Calculated properties

WSnSe4 (space group #156) was studied in rSCAN, where its electronic DOS in a window of about ±0.2 eV centered on the Fermi energy equals 0.260 states/eV per atom.

Hf4ZrCN4 (space group #44) was studied in DFT (PBEsol), where its theoretical Eg equals 0.00 eV.

Within r2SCAN meta-GGA, MgZn2O3 (space group #44) (external pressure of 5 GPa) is found to have a lattice parameter a of 3.202 angstrom, a unit-cell edge length b of 9.567 angstrom, a c of 4.487 angstrom, a crystallographic density Dx of 4.907 g/cc, a mean nearest-neighbor separation of 1.944 angstrom and a shortest O–neighbor distance in the first coordination shell of 1.935 angstrom.

Within PBE0@PBE, InGaSe2 (space group #160) ((0001)-plane biaxial strain: -0.8%) is found to have a theoretical Eg of 1.51 eV.

A nanosheet of Mo2SeTe3 (+1% in-plane uniaxial strain perpendicular to the shortest lattice vector) was studied in PET-OMAD-S (machine-learned potential), where its ΔE vs. the undeformed cell equals 0.942 meV per atom and its σ2D (uniaxial, tensile positive) equals 0.883 N/m.

Sc7InN8 (space group #10) (external pressure of 12 GPa) was studied in DFT (PBEsol), where its theoretical Eg equals 0.28 eV.

Within DFT (PBEsol), Pb5Si6 (space group #15) (external pressure of 6 GPa) is found to have a lattice parameter a of 9.374 angstrom, a unit-cell edge length b of 8.370 angstrom, a c of 12.09 angstrom, a crystallographic density Dx of 8.436 g/cc, a mean nearest-neighbor separation of 2.576 angstrom and a mean distance between the Pb site and its first-shell neighbors of 3.067 angstrom.

Within DFT (PBE), Zr2TaC3 (space group #139) is found to have a cell volume per atom of 12.4 Å^3/atom.